DFT results

crystal & system & theory & remark & isotropic hyperfine coupling constant A$_{iso}$ of the 14N nucleus with the most spin density, charge state 0 [MHz] \\
\hline
N on O's site near the interface of SiO2 on Si3N4 & 0.3 Å into the amorphous SiO2 from interface 2, at a site bonded to 2 Si & hybrid DFT (HSE06) & one site in one model; this method missed its lab check & 21.0 \\